With r²SCAN+U, we obtain for Ca₄Mn₂O₇(0 0 1) surface in Cmce, #64 (O-terminated, with Ca₂MnO₂ beneath) a computed electronic band gap of the surface of 2.34 eV.
Calculations on a pair made of oxygen-site nitrogen and scandium-site silicon in cubic Sc₂O₃ with HSE06 yield a metastable acceptor ionization energy (0/-) of 5.40 eV, a metastable Ec − ε(0/-) of 0.30 eV, a metastable ε(-/2-) − Ev of 5.04 eV and a metastable Ec − ε(-/2-) of 0.65 eV.
With HSE06, we obtain for a pair made of sulfur-site carbon and sulfur-site oxygen in 2H-MoS₂ (remark: C_S–O_S(-1) has its parts in two layers) a complex binding energy (isolated defects minus complex) for Fermi level in the middle of the gap of -0.03 eV and a complex binding energy (isolated defects minus complex) for Fermi level at the conduction band minimum of -0.05 eV.
With r2SCAN, we obtain for TaIr(1 0 0) surface in Pmma, #51 (TaIr-terminated, with TaIr beneath) a surface formation energy of 2.38 J/m2.